GFN1-xTB (tight binding) predicts that Si5GeN8 [Cc] (+2% biaxial strain in the (001) plane) has a volume of 12 Å³ per atom.